DFT results

the reaction Ru(Cp)* + O* → Ru* + cyclo[CH(O)CHCHCHCH]* on Ru(0001) was studied in harmonic transition-state theory on r2SCAN+rVV10//rev-vdW-DF2 (remark: the same calculation in rev-vdW-DF2 missed its lab check on barriers; the saddle is only one stage's, and another may be higher; DFT didn't follow the whole path), where its log10 of the forward rate constant in site⁻¹ s⁻¹ at 200 °C and unit coverages equals -15.3, its log10 of the forward rate constant in site⁻¹ s⁻¹ at 300 °C and unit coverages equals -10.7, its log10 of the forward rate constant in site⁻¹ s⁻¹ at 400 °C and unit coverages equals -7.5 and its log10 of the reverse rate constant in s⁻¹ at 300 °C, per site at unit coverages equals 4.3. Within harmonic transition-state theory on rev-vdW-DF2, the dissociation of adsorbed CH<sub>3</sub>C(CH<sub>3</sub>)N into adsorbed CH<sub>3</sub>C(CH<sub>2</sub>)N and H on Mo(110) (remark: this method missed its lab check on barriers) is found to have a log10(k<sub>f</sub>/s⁻¹) at 200 °C of 8.2, a log10(k<sub>f</sub>/s⁻¹) at 300 °C of 8.9, a log10(k<sub>f</sub>/s⁻¹) at 400 °C of 9.5 and a log10 of the reverse rate constant in s⁻¹ at 300 °C, per site at unit coverages of 2.7. Within harmonic transition-state theory on rev-vdW-DF2, the reaction Al(CH3CH(CH2)CH3)3Br* + TiBr3* → Al(CH3CH(CH2)CH3)2Br* + Ti(CH3CH(CH2)CH3)Br3* on Al-terminated γ-TiAl(110) (remark: this method missed its lab check on barriers) is found to have a log10 of the forward rate constant in site⁻¹ s⁻¹ at 200 °C and unit coverages of 4.0, a log10 of the forward rate constant in site⁻¹ s⁻¹ at 300 °C and unit coverages of 5.4, a log10 of the forward rate constant in site⁻¹ s⁻¹ at 400 °C and unit coverages of 6.4 and a log10 of the reverse rate constant in s⁻¹ at 300 °C, per site at unit coverages of 2.2. Within harmonic transition-state theory on r2SCAN+rVV10//rev-vdW-DF2, the surface reaction H<sub>2</sub>O* + Cl* → HCl* + OH* on the Si-terminated Mo<sub>3</sub>Si(110) surface (remark: the same calculation in rev-vdW-DF2 missed its lab check on barriers) is found to have a log10 of the forward rate constant in site⁻¹ s⁻¹ at 200 °C and unit coverages of 7.8, a log10 of the forward rate constant in site⁻¹ s⁻¹ at 300 °C and unit coverages of 8.8, a log10 of the forward rate constant in site⁻¹ s⁻¹ at 400 °C and unit coverages of 9.5 and a log10 of the reverse rate constant in s⁻¹ at 300 °C, per site at unit coverages of 12.2. Within harmonic transition-state theory on r2SCAN+rVV10//rev-vdW-DF2, the elementary step HCO* + * → CO* + H* on Al<sub>3</sub>Ta(110) with Al termination (remark: the same calculation in rev-vdW-DF2 missed its lab check on barriers) is found to have a log10(k<sub>f</sub>/s⁻¹) at 200 °C of 2.4, a log10(k<sub>f</sub>/s⁻¹) at 300 °C of 4.4, a log10(k<sub>f</sub>/s⁻¹) at 400 °C of 5.8 and a log10 of the reverse rate constant in s⁻¹ at 300 °C, per site at unit coverages of 6.2. the dissociation of adsorbed BH<sub>2</sub> into adsorbed BH and H on W(110) was studied in harmonic transition-state theory on RPBE//rev-vdW-DF2, where its log10(k<sub>f</sub>/s⁻¹) at 200 °C equals 9.9, its log10(k<sub>f</sub>/s⁻¹) at 300 °C equals 10.5, its log10(k<sub>f</sub>/s⁻¹) at 400 °C equals 10.9 and its log10 of the reverse rate constant in s⁻¹ at 300 °C, per site at unit coverages equals 9.5. TaNBr<sub>3</sub>* → TaNBr<sub>2</sub>* + Br* on the N-terminated ε-TaN(10-11) surface was studied in harmonic transition-state theory on RPBE//rev-vdW-DF2 (remark: no saddle was found on the path), where its log10(k<sub>f</sub>/s⁻¹) at 200 °C equals 13.0, its log10(k<sub>f</sub>/s⁻¹) at 300 °C equals 13.1, its log10(k<sub>f</sub>/s⁻¹) at 400 °C equals 13.1 and its log10 of the reverse rate constant in s⁻¹ at 300 °C, per site at unit coverages equals 7.3. the reaction Co(tmeda)* → Co(CH3N(CH3)CH2CHN(CH3)CH3)* + H* on Al/Co-terminated CoAl(110) (tmeda: tetramethylethylenediamine) was studied in harmonic transition-state theory on r2SCAN+rVV10//rev-vdW-DF2 (remark: the same calculation in rev-vdW-DF2 missed its lab check on barriers; the energy of spin polarization is rev-vdW-DF2's; may be too high, as its change with spin is borrowed; the barrier may be too low, as DFT didn't follow the whole path; the slab's lower magnetic state isn't used), where its log10(k<sub>f</sub>/s⁻¹) at 200 °C equals 2.9, its log10(k<sub>f</sub>/s⁻¹) at 300 °C equals 4.7, its log10(k<sub>f</sub>/s⁻¹) at 400 °C equals 6.0 and its log10 of the reverse rate constant in s⁻¹ at 300 °C, per site at unit coverages equals 4.6. Within harmonic transition-state theory on r2SCAN+rVV10//rev-vdW-DF2, the reaction Hf(CH3NCH2)(N(CH3)2)* → Hf(N(CH3)2)* + CH3NCH2* on Hf/N-terminated HfN(100) (remark: the same calculation in rev-vdW-DF2 missed its lab check on barriers; the program warned about an electronic state; the saddle has no imaginary mode on a rigid slab) is found to have a log10(k<sub>f</sub>/s⁻¹) at 200 °C of -6.8, a log10(k<sub>f</sub>/s⁻¹) at 300 °C of -3.5, a log10(k<sub>f</sub>/s⁻¹) at 400 °C of -1.1 and a log10 of the reverse rate constant in s⁻¹ at 300 °C, per site at unit coverages of 7.3. the elementary step CNH<sub>2</sub>* + * → CNH* + H* on TaSi<sub>2</sub>(10-12) with Si termination was studied in harmonic transition-state theory on rev-vdW-DF2 (remark: this method missed its lab check on barriers; the surface itself rearranges), where its log10(k<sub>f</sub>/s⁻¹) at 200 °C equals 4.8, its log10(k<sub>f</sub>/s⁻¹) at 300 °C equals 6.3, its log10(k<sub>f</sub>/s⁻¹) at 400 °C equals 7.4 and its log10 of the reverse rate constant in s⁻¹ at 300 °C, per site at unit coverages equals 3.5. the dissociation of adsorbed IrH(PF<sub>3</sub>) into adsorbed Ir(PF<sub>3</sub>) and H on Ir(111) was studied in harmonic transition-state theory on optB88-vdW//rev-vdW-DF2 (remark: the same calculation in rev-vdW-DF2 missed its lab check on barriers), where its log10(k<sub>f</sub>/s⁻¹) at 200 °C equals 10.2, its log10(k<sub>f</sub>/s⁻¹) at 300 °C equals 10.7, its log10(k<sub>f</sub>/s⁻¹) at 400 °C equals 11.1 and its log10 of the reverse rate constant in s⁻¹ at 300 °C, per site at unit coverages equals 11.6. the reaction Ti(CH3)2(Cp)* → Ti(CH3)2* + (Cp)* on Si-terminated C49-TiSi2(021) (axes a < c < b) was studied in harmonic transition-state theory on r2SCAN+rVV10//rev-vdW-DF2 (remark: the same calculation in rev-vdW-DF2 missed its lab check on barriers), where its log10(k<sub>f</sub>/s⁻¹) at 200 °C equals -4.6, its log10(k<sub>f</sub>/s⁻¹) at 300 °C equals -1.3 and its log10(k<sub>f</sub>/s⁻¹) at 400 °C equals 1.0. the reaction SiH2Br2* → SiHBr2* + H* on Si-terminated hexagonal MoSi2(10-11) was studied in harmonic transition-state theory on optB88-vdW//rev-vdW-DF2 (remark: the same calculation in rev-vdW-DF2 missed its lab check on barriers; the saddle is mainly another motion than the bond's breaking; further bonds break past the saddle), where its log10(k<sub>f</sub>/s⁻¹) at 200 °C equals 9.5, its log10(k<sub>f</sub>/s⁻¹) at 300 °C equals 9.9, its log10(k<sub>f</sub>/s⁻¹) at 400 °C equals 10.2 and its log10 of the reaction probability per gas-surface collision at 300 °C equals -1.7. the reaction SiHOCH(CH2N(CH3)2)(CH3)* → SiOCH(CH2N(CH3)2)(CH3)* + H* on Ni/Si-terminated NiSi(010) (axes b < a < c) was studied in harmonic transition-state theory on RPBE//rev-vdW-DF2 (remark: the surface itself rearranges; the barrier may be too low, as DFT didn't follow the whole path), where its log10(k<sub>f</sub>/s⁻¹) at 200 °C equals 7.1, its log10(k<sub>f</sub>/s⁻¹) at 300 °C equals 8.2, its log10(k<sub>f</sub>/s⁻¹) at 400 °C equals 9.0 and its log10 of the reverse rate constant in s⁻¹ at 300 °C, per site at unit coverages equals 4.2. C2(ads) → 2 C(ads) on Co(0001) was studied in harmonic transition-state theory on rev-vdW-DF2 (remark: this method missed its lab check on barriers), where its log10(k<sub>f</sub>/s⁻¹) at 200 °C equals -2.0, its log10(k<sub>f</sub>/s⁻¹) at 300 °C equals 0.7, its log10(k<sub>f</sub>/s⁻¹) at 400 °C equals 2.5 and its log10 of the reverse rate constant in s⁻¹ at 300 °C, per site at unit coverages equals 3.2. Within harmonic transition-state theory on RPBE//rev-vdW-DF2, SiIN(CH<sub>3</sub>)<sub>2</sub>* dissociation to N(CH<sub>3</sub>)<sub>2</sub>* + SiI* on Si-terminated WSi<sub>2</sub>(112) (tetragonal phase) is found to have a log10(k<sub>f</sub>/s⁻¹) at 200 °C of 12.8, a log10(k<sub>f</sub>/s⁻¹) at 300 °C of 12.9, a log10(k<sub>f</sub>/s⁻¹) at 400 °C of 12.9 and a log10 of the reverse rate constant in s⁻¹ at 300 °C, per site at unit coverages of 8.0.